First-principles data

Pt5PdSe12 in C2/m, neutral Pt monovacancy (V_{Pt}) (site 2 of 3), 36-site supercell by rVV10 => density of states N(E) averaged over approximately EF ± 0.4 eV 0.306 states/eV per atom
RhPt4Cu7 in P-3m1, Ag incorporated on the Pt sublattice (Ag_{Pt}) (site 1 of 2), 25% Ag doping by MN12-L => density of states N(E) averaged over approximately EF ± 0.4 eV 0.480 states/eV per atom
Ca3Mg4La in P4/mmm, neutral Ca interstitial, 32-atom cell by HSE06 hybrid DFT => density of states N(E) averaged over approximately EF ± 0.4 eV 0.680 states/eV per atom
TiMnS4 in P2/m, I incorporated on the S sublattice (I_{S}) (next to 1 Mn and 2 Ti), sublattice concentration 1/24 by r2SCAN meta-GGA => density of states N(E) averaged over approximately EF ± 0.4 eV 0.250 states/eV per atom, spin polarization around the Fermi energy 52.56 %, total spin moment per cell 19 μ_B, largest on-site spin moment 3.310 μ_B
Pt7In in Fm-3m by r2SCAN meta-GGA => density of states N(E) averaged over approximately EF ± 0.4 eV 0.974 states/eV per atom
Mg5Al9 in R-3m by mBEEF => density of states N(E) averaged over approximately EF ± 0.4 eV 0.398 states/eV per atom
BaCrNiAs2 in I-4m2, neutral Ba monovacancy (V_{Ba}), 25-site supercell by OFR2 => density of states N(E) averaged over approximately EF ± 0.4 eV 0.395 states/eV per atom, spin polarization around the Fermi energy 50.84 %, total spin moment per cell 8.002 μ_B, largest on-site spin moment 2.330 μ_B
Mo2GaC MAX phase in P6_3/mmc, Sn incorporated on the Mo sublattice (Sn_{Mo}), sublattice concentration 1/16 by HSE12 => density of states N(E) averaged over approximately EF ± 0.4 eV 0.400 states/eV per atom
TaAl2C2 in P6_3/mmc, neutral C monovacancy (V_{C}), 40-site supercell by GGA-PBEsol (remark: doubtful: the average over energy may be far from the value at the Fermi level itself, and can even change the other way) => density of states N(E) averaged over approximately EF ± 0.4 eV 0.250 states/eV per atom
TaPt2SSe5 in Cm, neutral Pt monovacancy (V_{Pt}) (next to 1 S and 5 Se), 36-site supercell by rVV10 => density of states N(E) averaged over approximately EF ± 0.4 eV 0.344 states/eV per atom
Ag8As in I4/mmm, Au incorporated on the Ag sublattice (Au_{Ag}) (next to 10 Ag and 2 As), sublattice concentration 1/24 by HSE06 hybrid DFT => density of states N(E) averaged over approximately EF ± 0.4 eV 0.256 states/eV per atom
InB4P5 in Cm, neutral interstitial P (P_{i}), 30-site supercell by HISS => density of states N(E) averaged over approximately EF ± 0.4 eV 0.045 states/eV per atom
Ti5Ge2Bi in Fmmm, As substituting for Ge, 1 in 8 by GGA-PBEsol => density of states N(E) averaged over approximately EF ± 0.4 eV 0.984 states/eV per atom
D022 titanium trialuminide, Sb incorporated on the Ti sublattice (Sb_{Ti}), 20% Sb doping by DFT-LDA => density of states N(E) averaged over approximately EF ± 0.4 eV 0.403 states/eV per atom
HfV2H4 in I41/a, Ni substituting for V, 12.5% Ni by r2SCAN+SOC => density of states N(E) averaged over approximately EF ± 0.4 eV 0.411 states/eV per atom
WCoNi2 in I4/mmm, Cu incorporated on the Ni sublattice (Cu_{Ni}), sublattice concentration 1/18 by GGA-PBEsol => density of states N(E) averaged over approximately EF ± 0.4 eV 0.861 states/eV per atom